We ran MN12-SX on ZnCd4Se5 [#82] and found that its median energy of the optical transitions is 5.875 eV. When Si4AsN3O2 [P1] is calculated with HSE, the median energy of the optical transitions is 9.347 eV.